Calculated properties

HSE06 gives CdMg₂As₂ (P3̄m1, #164) a complexity factor of the holes in HSE06 of 9.9, a hole mass in HSE06, in the lightest direction of 0.15 mₑ, a hole mass in HSE06, in the heaviest direction of 1.80 mₑ, a least vertical distance from the holes' band to the next, near its edge, in HSE06 of 0.30 eV, an assured complexity factor of the holes in HSE06 of 9.9 and an assured density-of-states mass of the holes in HSE06 of 1.82 mₑ.
HSE06 predicts that MgAg₂Te₂ (P4₂/nmc, #137) has a complexity factor of the holes in HSE06 of 0.8, a hole mass in HSE06, in the lightest direction of 0.31 mₑ, a hole mass in HSE06, in the heaviest direction of 0.80 mₑ, a least vertical distance from the holes' band to the next, near its edge, in HSE06 of 0.19 eV, an assured complexity factor of the holes in HSE06 of 0.8 and an assured density-of-states mass of the holes in HSE06 of 0.35 mₑ.
HSE06 predicts that AgMg2InTe4 (I-42m) has a complexity factor of the holes in HSE06 of 1.9, a hole mass in HSE06, in the lightest direction of 0.67 mₑ, a hole mass in HSE06, in the heaviest direction of 0.74 mₑ, a least vertical distance from the holes' band to the next, near its edge, in HSE06 of 0.00 eV, an assured complexity factor of the holes in HSE06 of 1.9 and an assured density-of-states mass of the holes in HSE06 of 1.04 mₑ.
HSE06 gives Sn₂CdI₆ (C2/m, #12) a complexity factor of the holes in HSE06 of 1.3, a hole mass in HSE06, in the lightest direction of 1.38 mₑ, a hole mass in HSE06, in the heaviest direction of 2.56 mₑ, a least vertical distance from the holes' band to the next, near its edge, in HSE06 of 0.11 eV, an assured complexity factor of the holes in HSE06 of 0.9 and an assured density-of-states mass of the holes in HSE06 of 1.65 mₑ.